Simulation summary

BaBi4O6Br2 (I4/mmm) was studied in DFT-LDA (remark: doubtful), where its DOS within ~0.4 eV of E_F equals 0.170 states/eV per atom. A Ru substitutional on Pt (Ru_Pt) in 1T-PtTe2 (1 of 9 replaced) was studied in r2SCAN meta-GGA, where its DOS within ~0.4 eV of E_F equals 0.307 states/eV per atom. Within r2SCAN meta-GGA, Mn3ZnC2 (P6_3/mmc) is found to have a DOS within ~0.4 eV of E_F of 0.421 states/eV per atom, a spin polarization ratio near the Fermi energy of -27.53 % and a largest local magnetic moment (spin contribution) of 2.713 μ_B. A neutral vanadium vacancy defect (Va_V) (site 1 of 4) in V15Rh (Pm-3m) (periodic cell with 32 atoms) was studied in HSE03, where its DOS within ~0.4 eV of E_F equals 1.015 states/eV per atom. W4Ru6NiPt (P1) was studied in optB88-vdW, where its DOS within ~0.4 eV of E_F equals 1.023 states/eV per atom. A Mo substitutional on vanadium (Mo_V) in VW2GeSi5 (I4mm) (1 of 4 replaced) was studied in optPBE-vdW, where its DOS within ~0.4 eV of E_F equals 0.248 states/eV per atom. Within BEEF-vdW, a N substitutional on S (N_S) (site 6 of 7) in Ta3WS7Se (Cm) (1 of 21 replaced) is found to have a DOS within ~0.4 eV of E_F of 0.490 states/eV per atom. Within r2SCAN+SOC, a neutral Mo vacancy defect (v_Mo) (site 3 of 4) in TiMo7 (P4/mmm) (periodic cell with 32 atoms) is found to have a DOS within ~0.4 eV of E_F of 0.677 states/eV per atom. A Li substitutional on Mg (Li_Mg) in MgHf2In3 (Cmmm) (1 of 6 replaced) was studied in r2SCAN+SOC, where its DOS within ~0.4 eV of E_F equals 0.346 states/eV per atom. Mo2RuNiSi2 (R3m) was studied in r2SCAN meta-GGA, where its DOS within ~0.4 eV of E_F equals 0.614 states/eV per atom, its spin polarization ratio near the Fermi energy equals 42.81 % and its largest local magnetic moment (spin contribution) equals 1.028 μ_B. Within HSE03, a neutral W vacancy in Ta6WC7 (C2/m) (56-atom cell) is found to have a DOS within ~0.4 eV of E_F of 0.263 states/eV per atom. Within r2SCAN meta-GGA, a Zr substitutional on vanadium (Zr_V) in VCoSi (P6_3mc) (1 of 12 replaced) is found to have a DOS within ~0.4 eV of E_F of 0.511 states/eV per atom. Within vdW-DF3-opt1, LaZnIn (P31m) is found to have a DOS within ~0.4 eV of E_F of 0.692 states/eV per atom. A N substitutional on O (N_O) (site 1 of 2) in Cu4O3 (I4_1/amd) (16.7% N doping) was studied in r2SCAN meta-GGA (remark: doubtful), where its DOS within ~0.4 eV of E_F equals 0.320 states/eV per atom, its total spin moment per cell equals 2.188 μ_B and its largest local magnetic moment (spin contribution) equals 0.348 μ_B. A neutral Al vacancy defect (v_Al) (site 3 of 3) in Hf2CoAl8 (P4/mmm) (periodic cell with 33 atoms) was studied in optB86b-vdW, where its DOS within ~0.4 eV of E_F equals 0.374 states/eV per atom. Within DFT (PBEsol), a neutral Al antisite on the Au site (Al_Au) (next to 4 Al and 8 Pd) in Pd4Au3Al (I4/mmm) (periodic cell with 32 atoms) is found to have a DOS within ~0.4 eV of E_F of 0.299 states/eV per atom. Within rMS-RPBEl, a Bi substitutional on Nb (Bi_Nb) in HfNbTe4 (P-3m1) (1 of 4 replaced) is found to have a DOS within ~0.4 eV of E_F of 0.416 states/eV per atom. Within DFT (PBEsol), a Cd substitutional on Zn (Cd_Zn) (site 1 of 3) in YbZn11 (I4_1/amd) (1 of 22 replaced) (remark: doubtful: the average over energy may be far from the value at the Fermi level itself, and can even change the other way) is found to have a DOS within ~0.4 eV of E_F of 0.987 states/eV per atom. A neutral Fe vacancy defect (v_Fe) (next to 9 Fe, 2 Ni and 2 Pt) in Fe9PtNi2 (P4/mmm) (periodic cell with 24 atoms) was studied in DFT (PBEsol), where its DOS within ~0.4 eV of E_F equals 1.015 states/eV per atom, its spin polarization ratio near the Fermi energy equals -41.62 %, its total spin moment per cell equals 48.03 μ_B and its largest local magnetic moment (spin contribution) equals 2.734 μ_B. Within r2SCAN+SOC, TaMo3W4B4 (Amm2) is found to have a DOS within ~0.4 eV of E_F of 0.483 states/eV per atom. A neutral Y vacancy defect (v_Y) in YGeBi (Cmcm) (periodic cell with 30 atoms) was studied in r2SCAN meta-GGA, where its DOS within ~0.4 eV of E_F equals 0.353 states/eV per atom. Zr5Ti3N8 (P2/m) was studied in r2SCAN+D3(BJ)-ATM, where its DOS within ~0.4 eV of E_F equals 0.369 states/eV per atom. Within WC, LaGa2 (P6/mmm) is found to have a DOS within ~0.4 eV of E_F of 0.613 states/eV per atom. δ-Pd2Al3 was studied in HSE06 hybrid DFT, where its DOS within ~0.4 eV of E_F equals 0.202 states/eV per atom. Mn4Co5Ni (P4/mmm) was studied in r2SCAN meta-GGA, where its DOS within ~0.4 eV of E_F equals 0.827 states/eV per atom, its spin polarization ratio near the Fermi energy equals 14.33 % and its largest local magnetic moment (spin contribution) equals 3.283 μ_B. Within AM05, a neutral Ga vacancy in RuGa2Al6 (P31m) (27-atom cell) is found to have a DOS within ~0.4 eV of E_F of 0.361 states/eV per atom. A Ge substitutional on As (Ge_As) in YFe4As2 (P4_2/mnm) (1 of 8 replaced) was studied in r2SCAN+rVV10, where its DOS within ~0.4 eV of E_F equals 0.483 states/eV per atom, its spin polarization ratio near the Fermi energy equals -48.75 % and its largest local magnetic moment (spin contribution) equals 2.836 μ_B. A neutral Al vacancy (site 2 of 2) in WRu4Al3 (I4/mmm) (32-atom cell) was studied in HSE12, where its DOS within ~0.4 eV of E_F equals 0.328 states/eV per atom. A neutral vanadium vacancy defect (Va_V) in VNbO4 (C2/c) (periodic cell with 24 atoms) was studied in DFT (PBEsol), where its DOS within ~0.4 eV of E_F equals 0.378 states/eV per atom, its spin polarization ratio near the Fermi energy equals 66.22 %, its total spin moment per cell equals 2.991 μ_B and its largest local magnetic moment (spin contribution) equals 0.713 μ_B. CoPt2Ni2 (R3m) was studied in DFT (PBEsol), where its DOS within ~0.4 eV of E_F equals 1.333 states/eV per atom, its spin polarization ratio near the Fermi energy equals -53.54 % and its largest local magnetic moment (spin contribution) equals 1.883 μ_B. Within v2-sregTM, YZr3N4 (Pm-3m) is found to have a DOS within ~0.4 eV of E_F of 0.298 states/eV per atom. A neutral H interstitial (H_i) in Hf4BN2 (Cmcm) (periodic cell with 42 atoms) was studied in DFT (PBEsol) (remark: doubtful: the average over energy may be far from the value at the Fermi level itself, and can even change the other way), where its DOS within ~0.4 eV of E_F equals 0.345 states/eV per atom.